Computed values

crystal, system, method, remark, sum of Al atomic spin populations [electrons], sum of O atomic spin populations [electrons]
sapphire (aluminum oxide), "interstitial Al (Al_i), spin-1/2 center with charge 0 and roughly C3 symmetry", r2SCAN on HSE06 geometries, the state is in doubt, 0.66, 0.35